MnAgZn [P4/nmm], neutral Mn-on-Zn antisite, 24-atom cell, from the pure elements by r2SCAN meta-GGA (remark: doubtful: the cells may be in different spin or electronic states, so their differences needn't come from the stated change) => energy of formation -3.25 eV
Sr2TiPbO6 [P21/c, No. 14], neutral oxygen vacancy (site 1 of 3), 40-atom host supercell, chemical potentials taken from the elemental phases by HSE06 hybrid DFT => energy of formation 2.19 eV
ZrV3Mo2N6 [P3m1, No. 156], neutral carbon interstitial, 48-atom host supercell, chemical potentials taken from the elemental phases by PET-MAD-S 1.6 (machine-learned potential) => energy of formation 4.83 eV
Ag12In3Sn [Fmmm, No. 69], neutral silver on the indium site (site 1 of 2), 32-atom host supercell, chemical potentials taken from the elemental phases by DFT (PBEsol) => energy of formation 0.16 eV
TaCoAl2 [P4/mmm, No. 123], neutral aluminum on the cobalt site, 32-atom host supercell, chemical potentials taken from the elemental phases by LAK (remark: doubtful: it includes the strain energy of another functional's geometry) => energy of formation 1.15 eV
LiAgCl2 [P-4m2, No. 115], neutral argon interstitial, 32-atom host supercell, chemical potentials taken from the elemental phases by MACE-MPA-0 (machine-learned potential) (remark: doubtful) => energy of formation 1.22 eV
Ti5Co2 [C2/c, No. 15], neutral cobalt interstitial, 28-atom cell, Co-rich growth conditions by DFT-LDA (remark: doubtful: it includes the strain energy of another functional's geometry) => energy of formation -0.68 eV
Zr5Sb3Se [P63/mcm, No. 193], neutral selenium interstitial, 36-atom host supercell, chemical potentials taken from the elemental phases by DFT-LDA (remark: doubtful: it includes the strain energy of another functional's geometry) => energy of formation 1.98 eV
Sb2SSeTe [P1, No. 1], neutral selenium vacancy (site 1 of 3), 30-atom host supercell, chemical potentials taken from the elemental phases by r2SCAN+D3(BJ) => energy of formation 1.12 eV
ordered LaP0.2Sb0.8 [I4/mmm, No. 139], neutral antimony interstitial, 30-atom host supercell, chemical potentials taken from the elemental phases by r2SCAN meta-GGA => energy of formation 3.12 eV
Ba4PtPdBr2 [P2/m, No. 10], neutral palladium on the bromine site (site 2 of 2), 32-atom host supercell, chemical potentials taken from the elemental phases by HSE06 hybrid DFT (remark: doubtful: it includes the strain energy of another functional's geometry) => energy of formation 2.79 eV
Ni3ZnSi2 [P6/mmm, No. 191], neutral zinc vacancy, 36-atom host supercell, chemical potentials taken from the elemental phases by HSE06 hybrid DFT (remark: doubtful: it includes the strain energy of another functional's geometry) => energy of formation 1.94 eV
Y2PdGa [Fm-3m, No. 225], neutral palladium on the yttrium site, 32-atom host supercell, chemical potentials taken from the elemental phases by r2SCAN+SOC => energy of formation 1.06 eV
Zr3NbAl2C2 [P3m1, No. 156], neutral zirconium on the niobium site, 32-atom host supercell, chemical potentials taken from the elemental phases by DFT (PBEsol) => energy of formation -0.34 eV
Zr2MoN3 [C2/m, No. 12], neutral zirconium vacancy (site 1 of 2), 36-atom host supercell, chemical potentials taken from the elemental phases by HSE06 hybrid DFT (remark: doubtful: it includes the strain energy of another functional's geometry) => energy of formation 4.43 eV
Ga4AlAs2Sb3 [Cm, No. 8], neutral aluminum on the gallium site (next to 4 Sb), 30-atom host supercell, chemical potentials taken from the elemental phases by BEEF-vdW (remark: doubtful: it includes the strain energy of another functional's geometry) => energy of formation 0.04 eV